Crystal, Space group, Method, Isochoric specific heat at 298 K [J/(g K)]
Ag2ZnSiO4, I-4, DFT-r2SCAN, 0.410
CsRb4K3I8, R-3m, r2SCAN+rVV10, 0.246
ZnGeF4, C2/c, r2SCAN+rVV10, 0.618
NZP-type SrZr4(PO4)6, -, DFT-r2SCAN, 0.561
Ba2SrF6, Immm, DFT-r2SCAN, 0.435
CaIn2TiO6, R3, DFT-r2SCAN, 0.474
Sr2TeI2, P-3m1, r2SCAN+rVV10, 0.220
vacancy-ordered double perovskite rubidium hexachloropalladate(IV), -, r2SCAN+rVV10, 0.430
Sr6HoSc(BO3)6, R-3, DFT-r2SCAN, 0.499
BaNd2ZnS5, I4/mcm, DFT-r2SCAN, 0.322
potassium nitrite, Cm, DFT-r2SCAN, 0.896
Na5Gd4Si4O16F, I-4, DFT-r2SCAN, 0.493